Calculated properties

Co [Fm-3m], Mn-F pair (Mn on Co's site and F off-centre on a vacant Co site), 108-site supercell, 2.05 Å apart, on lattice sites 2.48 Å apart, sharing 2 host neighbours, F beside 2 Co; r2SCAN meta-GGA; d<sub>min</sub>(F-Co) 2.08 Å; distance of the fluorine atom from its nominal lattice position 0.64 Å